Calculated properties

formula & symmetry & case & method & remark & result \\
\hline
RbCdBr₃ & Pm3̄m & - & AM05 & doubtful & reciprocal of the direction-averaged inverse hole effective mass 1.202 mₑ \\
GeSb₂Se₄ & R3m & - & r2SCAN+rVV10 & - & reciprocal of the direction-averaged inverse hole effective mass 0.152 mₑ \\
ordered K₀.₅Na₀.₅Ta₀.₅Nb₀.₅O₃ & F4̄3m & - & PBE & doubtful & reciprocal of the direction-averaged inverse hole effective mass 1.579 mₑ \\
VSn₃O₈ & Immm & - & PBE & doubtful & reciprocal of the direction-averaged inverse hole effective mass 2.315 mₑ \\
YSc₂AlO₆ & R3 & - & r2SCAN+rVV10 & doubtful & reciprocal of the direction-averaged inverse hole effective mass 2.326 mₑ \\
BiSbS₂I₂ & Pmn2₁ & 2D form, 2L & PBE+D3(BJ) & - & reciprocal of the direction-averaged inverse hole effective mass 0.989 mₑ \\
MoSeTe & Cm & - & PBE+D3(BJ) & - & reciprocal of the direction-averaged inverse hole effective mass 1.459 mₑ \\
ordered Mg₀.₅Cd₀.₂₅Zn₀.₂₅O & P4mm & - & PBEsol & - & reciprocal of the direction-averaged inverse hole effective mass 0.675 mₑ; Voigt–Reuss–Hill shear modulus 69.78 GPa; modulus of elasticity (Hill average) 182.2 GPa; second-order elastic constant C11 273.9 GPa; second-order elastic constant C12 92.36 GPa \\
Li₂Nb₂N₃F₃ & C2 & - & r²SCAN & doubtful & reciprocal of the direction-averaged inverse hole effective mass 1.136 mₑ \\
ScLaBiAlO6 & R3 & - & r²SCAN & doubtful & reciprocal of the direction-averaged inverse hole effective mass 4.077 mₑ \\
4H-CdI₂ & - & 2D form, 1-layer slab & LDA & - & reciprocal of the direction-averaged inverse hole effective mass 0.622 mₑ \\
HfZrTiNi₃Sn₃ & Cm & - & PBEsol & - & reciprocal of the direction-averaged inverse hole effective mass 0.711 mₑ \\
In₃GaAl₂P₂As₄ & P1 & - & PBEsol & - & reciprocal of the direction-averaged inverse hole effective mass 0.130 mₑ; enthalpy of mixing ΔH_mix from the Cm end members In₂AlPAs₂ and Ga₂AlPAs₂ 5.174 meV atom⁻¹ \\
YCl₃ & C2/m & 2D form, 2L & LDA & doubtful & reciprocal of the direction-averaged inverse hole effective mass 4.394 mₑ \\
SiSSe & P3m1 & 2D form, 2L & LDA & - & reciprocal of the direction-averaged inverse hole effective mass 0.381 mₑ \\
FeOCl-type ZrNI & - & 2D form, 1-layer slab & LDA & doubtful & reciprocal of the direction-averaged inverse hole effective mass 0.287 mₑ \\